Calculated properties

RbAgO (space group P4/nmm, #129) | SevenNet-l3i5+D3(BJ) (machine-learned potential) (remark: doubtful: it relaxed to a cell whose proportions differ from the given one's by over 8%) | formation energy -0.29 eV/atom
LaGeAlTiO6 (space group F-43m, #216) | MACE-MPA-0 (machine-learned potential) | formation energy -2.80 eV/atom
Zn3WN4 (space group Pmc21, #26) | MACE-MPA-0 (machine-learned potential) | formation energy -0.16 eV/atom
Mg3Se2Te (space group P3m1) | DFT-LDA (remark: doubtful: it includes the strain energy of another functional's geometry) | formation energy -1.08 eV/atom
TiSnS4 (space group Cmmm, #65) | DFT (PBE) (remark: doubtful: it includes the strain energy of another functional's geometry) | formation energy -0.65 eV/atom
Pb2SbAsTe5 (space group P3m1, #156) | optB88-vdW | formation energy -0.21 eV/atom
InBSi (space group P63/mmc) | r2SCAN meta-GGA | formation energy 0.34 eV/atom
ReO3-type tungsten(VI) oxide | TPSS | formation energy -2.05 eV/atom [experiment: formation enthalpy -843 kJ/mol (ReO3 type)]